Simulation summary

Q: What does PBEsol on HSE06 geometries give for the model's 32 Ga atoms bonded to four O in the β-Ga2O3 in a stack of β-Ga₂O₃(010) capped with amorphous SiO₂ (remark: atoms' shifts narrowly missed their lab check; one small model of the interface)?
A: The mean initial-state Ga 2p binding-energy shift (relative to the mean line inside the β-Ga2O3) is 0.13 eV, the lowest initial-state Ga 2p binding-energy shift (relative to the mean line inside the β-Ga2O3) is -0.63 eV and the highest initial-state Ga 2p binding-energy shift (relative to the mean line inside the β-Ga2O3) is 0.73 eV.